monoclinic La6Ru2Au [C2/m, no. 12] | DFT-r2SCAN | electric field gradient Vzz at Au 21.4 ×10²¹ V/m² | asymmetry parameter η of the Au EFG tensor 0.43
monoclinic PtBi5 [Cm, no. 8] | r2SCAN+rVV10 | electric field gradient Vzz at Pt 2.48 ×10²¹ V/m² | asymmetry parameter η of the Pt EFG tensor 0.20
cubic Ba2SmReO6 [Fm-3m, no. 225] | DFT-r2SCAN (remark: With all its spins parallel, the crystal lies 18 meV per spin above this order in r2SCAN, which is far more than in the model. So its spins don't follow the model, and none of these values can be relied on) | Curie-Weiss temperature ΘCW (4f moments not included) 27 K
AuIn3O6 [P-1] | DFT-r2SCAN | electric field gradient Vzz at Au 9.46 ×10²¹ V/m² | asymmetry parameter η of the Au EFG tensor 0.76 | absolute value of the nuclear quadrupole coupling constant of gold 125 MHz | highest ν_NQR(Au) 68.3 MHz
orthorhombic ordered Hf0.5Ti0.5Pt [Amm2, no. 38] | DFT-r2SCAN | electric field gradient Vzz at Hf 1.99 ×10²¹ V/m² | asymmetry parameter η of the Hf EFG tensor 0.03 | absolute value of the nuclear quadrupole coupling constant of hafnium 162 MHz | highest ν_NQR(Hf) 34.8 MHz
tetragonal TaNi14Si [P4/mmm, no. 123] | DFT-r2SCAN | spin polarization of the density of states at the Fermi level -58 %
Ca2CrAl3 [P63/mmc] | DFT-r2SCAN | asymmetry parameter η of the Al EFG tensor 0.21
rhombohedral Eu3Pt7B2 [R-3m, no. 166] | DFT-r2SCAN | width of the hyperbolic region 0.00 eV
rhombohedral YCo2NiGa4 [R-3m, no. 166] | r2SCAN + spin-orbit coupling | MAE density 0.15 MJ/m³ | magnetic anisotropy ΔE 0.058 meV per magnetic atom
rhombohedral BiSb3Te6 [R-3m, no. 166], hole-type charge carriers | HSE06 + spin-orbit coupling | thermopower at 900 K for a doping level of 1e+21 cm⁻³ 83 uV/K
tetragonal AgCuCdGeSe4 [I-4, no. 82] | GW (G₀W₀@HSE06) | calculated minimum direct energy gap 1.13 eV | calculated band gap including spin-orbit coupling 1.08 eV | calculated minimum direct band gap with spin-orbit coupling 1.08 eV
alpha-cristobalite SiO2, absolute temperature 300 K | DFT-r2SCAN | phonon thermal conductivity along the a axis 7.9 W/(m·K) | lattice thermal conductivity along [010] 7.9 W/(m·K) | c-axis phonon thermal conductivity kph 8.6 W/(m·K); vs experimental value: thermal conductivity 6 W/(m K) (α-cristobalite, 298 K, approximate value)
tetragonal La3Mn2Si2N3 [I4/mmm, no. 139] | r2SCAN + spin-orbit coupling | MAE density 0.078 MJ/m³ | magnetic anisotropy ΔE 0.041 meV per magnetic atom
triclinic Ag4MnCl7 [P1, no. 1] | r2SCAN+U | Ag 4d PDOS at EF (states/eV/Ag atom) 0.56 | Mn 3d PDOS at EF (states/eV/Mn atom) 0.29 | Cl 3p PDOS at EF (states/eV/Cl atom) 0.44
MgAu2Ge [P21/m] | DFT-r2SCAN | absolute value of the nuclear quadrupole coupling constant of gold 226 MHz | highest ν_NQR(Au) 115 MHz
orthorhombic KAgCO3 [Ibca, no. 73], absolute temperature 300 K | DFT-r2SCAN | ω at 90% κph accumulation (100 nm grains) 142 cm-1